Calculated properties

Compound, System, Theory, Remark, Result
trifluoroacetylacetone (enol) adsorbed on bare monoclinic ZrO2(-111), "coverage 0.75 per nm², intact", r²SCAN+rVV10, "at best metastable, as a reacted form is lower in r2SCAN+rVV10", shortest bond from adsorbate C to surface Zr 2.75 Å; shortest bond from adsorbate O to surface Zr 2.27 Å; shortest bond from adsorbate C to surface O 1.38 Å; largest change in C-C bond length on adsorption 0.160 Å; largest change in C-O bond length on adsorption 0.132 Å; largest change in O-H bond length on adsorption -0.015 Å
In(CH3)3 adsorbed on the clean ZrN(100) surface, "undissociated, 0.73 molecules/nm²", r²SCAN+rVV10, "at best metastable, as a reacted form is lower in r2SCAN+rVV10", shortest bond from adsorbate C to surface Zr 2.81 Å; shortest bond from adsorbate In to surface N 2.29 Å; largest change in In-C bond length on adsorption 0.069 Å; largest change in C-H bond length on adsorption 0.012 Å